Simulation summary

Calculations on an O atom (bonded to 2 In and 1 Ga; 3.76 Å from the defect) at an O vacancy holding one H (charge -1; as H on metal; the missing O was bonded to 2 In and 1 Zn; nearest metals In at 1.6 Å, In at 1.8 Å, Zn at 2.2 Å, Zn at 2.6 Å and In at 3.4 Å) in amorphous InGaZnO4 with a low mass density of 5.24 g cm⁻³ with DFT (r2SCAN) (remark: such values missed their lab check; a learned potential made the glass; metals trap two of the electrons, and in HSE06 such forms are almost never as stable as charge +1) yield a quadrupole coupling C_Q of ¹⁷O of 6.53 MHz and a field-gradient asymmetry η of 0.36.